{"formula": "SrAu₂AgZn₂", "sg": "No. 164", "xc": "DFT-LDA", "density of states within about 0.2 eV of the Fermi level [states/eV per atom]": 0.388}
{"formula": "WRuGe₂", "sg": "No. 225", "case": "(110) face, 6.5 Å thick", "xc": "r²SCAN", "density of states within about 0.2 eV of the Fermi level [states/eV per atom]": 0.874}
{"formula": "Pd₅Sn", "sg": "No. 65", "xc": "HISS", "density of states within about 0.2 eV of the Fermi level [states/eV per atom]": 0.266}
{"formula": "IrCo", "sg": "No. 141", "xc": "HISS", "density of states within about 0.2 eV of the Fermi level [states/eV per atom]": 0.341, "spin polarisation near the Fermi level [%]": 36.81, "largest spin moment on one atom [μB]": 2.179}